DFT results

| Compound | Functional | Remark | F interstitial migration barrier along [001] [eV] | F interstitial migration barrier along [1-20] [eV] |
|---|---|---|---|---|
| grain boundary diffusion of F in bcc W along the Σ5(210)[001] symmetric tilt boundary | r²SCAN | this method missed its lab check | 0.62 | 2.10 |